Simulation summary

1. TiNb15 in Pm-3m: r2SCAN meta-GGA N(E) within ~0.4 eV of EF 1.417 states/eV per atom
2. Ag2Co6CuIrAl6 in I4mm: AM05 N(E) within ~0.4 eV of EF 0.841 states/eV per atom, near-EF spin polarization -47.05 %, largest on-site spin moment 1.645 μB
3. Sr3MgCu3 in P21/m, No. 11: DFT (PBEsol) N(E) within ~0.4 eV of EF 0.585 states/eV per atom
4. Hf4InGaN2 in P-6m2, O substituting for N, 1 in 8: r2SCAN+rVV10 N(E) within ~0.4 eV of EF 0.327 states/eV per atom
5. Ag2Al in P2/m, Li substituting for Ag (next to 10 Ag and 2 Al), 1 in 16: r2SCAN meta-GGA (remark: doubtful) N(E) within ~0.4 eV of EF 0.251 states/eV per atom
6. VMnCoSi in F-43m, Nb substituting for V, 1 in 8: r2SCAN meta-GGA (remark: doubtful) N(E) within ~0.4 eV of EF 0.472 states/eV per atom, near-EF spin polarization 95.56 %, total spin magnetic moment of the cell 8 μB, largest on-site spin moment 1.052 μB
7. NbCoAl5 in P4/mmm, No. 123, Ir atom occupying a Co lattice site (Ir_Co), 1 in 4: DFT (PBEsol) N(E) within ~0.4 eV of EF 0.493 states/eV per atom
8. MnCo2Ge in Fm-3m, No. 225, Ta atom occupying a Ge lattice site (Ta_Ge), 25% Ta: r2SCAN meta-GGA N(E) within ~0.4 eV of EF 0.302 states/eV per atom, near-EF spin polarization 60.06 %, total spin magnetic moment of the cell 21 μB, largest on-site spin moment 3.527 μB
9. MoAl5 in P6322, No. 182, Mn atom occupying a Mo lattice site (Mn_Mo), 1 in 6: MS-B86bl N(E) within ~0.4 eV of EF 0.217 states/eV per atom
10. CaY2ZrAs4 in P2/m, No. 10, Se atom occupying an As lattice site (Se_As) (next to 1 Ca, 3 Y and 2 Zr), 1 in 16: HSE06 hybrid DFT N(E) within ~0.4 eV of EF 0.117 states/eV per atom
11. RuIrO4 in Cmmm, No. 65, neutral Ir vacancy (V_Ir), 24-atom cell: HSE06 hybrid DFT N(E) within ~0.4 eV of EF 0.272 states/eV per atom
12. ScFe3 in R-3m, No. 166, Al atom occupying a Fe lattice site (Al_Fe) (site 2 of 3), 11.1% Al: r2SCAN+rVV10 N(E) within ~0.4 eV of EF 0.608 states/eV per atom, near-EF spin polarization -31.32 %, total spin magnetic moment of the cell 15.98 μB, largest on-site spin moment 2.723 μB